Simulation summary

crystal & case & functional & remark & initial-state Bader charge of Zn (no core hole) [e] & final-state Bader charge of Zn, including the core-hole charge [e] \\
\hline
hydroxylated (0001) surface of wurtzite ZnO with 5.6 bridging OH groups per nm² & surface Zn atom (bonded to 3 O, and to N of the adsorbate; 1.1 Å below the adsorbate-free surface's top heavy atom; one of 2 alike) beside the adsorbed product of the step O-H* + ZrCp(NMe2)3 → O-Zr(C5H5)(NMe2)2* + HNMe2, θ = 0.92 nm⁻² & r2SCAN on r2SCAN+rVV10 geometries & the slab has an unscreened polarization field; the product may have lower forms & 1.24 & 1.80 \\